First-principles data

crystal  system  functional  remark  result
aqueous cleavage of the Al-O bond of Al(OH)2(H2O)-OSi(OH)3 (a cluster model of a silicate of Al) by acid hydrolysis with H3O⁺  3 additional explicit water molecules, 1 M etchant, hydrolysis  ωB97M-V/C-PCM//B3LYP-D4  this method missed its lab check; the change with temperature is unreliable; the metal has fewer neighbors than in many solids, so may react far more easily than its film; the metal may hold too few waters; ωB97M-V's barriers on metals are below measured ones; forms with a further bridge, which can be much lower, were left out  log10 of the per-bond transition state theory rate in s⁻¹ at 80 °C in 1 M etchant 7.5; log10 of the per-bond transition state theory rate in s⁻¹ at 160 °C in 1 M etchant 7.5
aqueous silicon–hydrogen bond oxidation in the SiH2(GeH3)–H cluster model of SiGe with HO2⁻ as the oxidizing agent  reactants plus 3 explicit H2O, etchant conc. 1 M, multistep oxidative route  PBE0-D3(BJ)/SMD//B3LYP-D4  this method missed its lab check; the change with temperature is unreliable  log10 of the per-bond transition state theory rate in s⁻¹ at 80 °C in 1 M etchant 1.3
aqueous cleavage of the Si-O bond of Si(OSiH3)3-OH (a cluster model of SiO2) by OH⁻  3 added explicit waters, c(etchant) = 1 mol/L, along the associative path  r²SCAN-D4/SMD//B3LYP-D4  this method missed its lab check; the change with temperature is unreliable  log10 of the per-bond transition state theory rate in s⁻¹ at 80 °C in 1 M etchant 2.5
Si–Si bond rupture in aqueous medium with HF as the etching species (silicon represented by the cluster Si(SiH3)F2–SiH3)  2 added explicit waters, c(etchant) = 1 mol/L, along the associative path  r²SCAN-D4/SMD//B3LYP-D4  this method missed its lab check; the change with temperature is unreliable  log10 of the per-bond transition state theory rate in s⁻¹ at 80 °C in 1 M etchant -0.3
NH2O⁻-induced splitting of Si(GeH3)(OH)2-GeH3 (SiGe model cluster) at its Si–Ge bond under aqueous conditions  3 added explicit waters, c(etchant) = 1 mol/L, along the associative path  r²SCAN-D4/SMD//B3LYP-D4  this method missed its lab check; the change with temperature is unreliable; ωB97M-V's barriers for Ge and SiGe are far above those from measured etch rates  log10 of the per-bond transition state theory rate in s⁻¹ at 80 °C in 1 M etchant 6.6
HF2⁻-induced splitting of GaF2(H2O)-OGa(OH)2(H2O) (Ga2O3 model cluster) at its Ga–O bond under aqueous conditions  1 M etchant, 3 more waters treated explicitly, bond from the metal to the incoming group forms first  r²SCAN-D4/SMD//B3LYP-D4  this method missed its lab check; the change with temperature is unreliable; the metal has fewer neighbors than in many solids, so may react far more easily than its film; the metal may hold too few waters; ωB97M-V's barriers on metals are below measured ones; forms with a further bridge, which can be much lower, were left out  log10 of the per-bond transition state theory rate in s⁻¹ at 80 °C in 1 M etchant 8.2
water-induced rupture of the Si–Si bond in the model SiGe cluster SiH2(OH)-Si(GeH3)3 in aqueous medium  pure water, 3 explicit water molecules added, direct reaction, no adduct formed  LC-ωPBE-D3(BJ)/SMD//B3LYP-D4  this method missed its lab check; the change with temperature is unreliable  decadic logarithm of the Eyring–Polanyi rate per bond in s⁻¹ at 80 °C in neat water -3.7; decadic logarithm of the Eyring–Polanyi rate per bond in s⁻¹ at 160 °C in neat water -2.5
aqueous-phase rupture of the Si–O linkage by the OH⁻ ion in aluminum silicate modeled as the cluster Si(OH)3-OAl(OH)2(H2O)  3 added explicit waters, c(etchant) = 1 mol/L, along the associative path  PBE0-D3(BJ)/SMD//B3LYP-D4  this method missed its lab check; the change with temperature is unreliable; the metal has fewer neighbors than in many solids, so may react far more easily than its film; the metal may hold too few waters; forms with a further bridge, which can be much lower, were left out  log10 of the per-bond transition state theory rate in s⁻¹ at 80 °C in 1 M etchant -4.2